Computed values

Fe₂N₃V(112̄0) (space group P3m1) (6.0 Å film) was studied in DFT (PBEsol), where its total magnetic moment per atom equals 0.1 Bohr magnetons per atom.

Within DFT-LDA, CoIn₂Ni(110) (space group P4/mmm) (4.3 Å film) is found to have a total magnetic moment per atom of 0.2 Bohr magnetons per atom.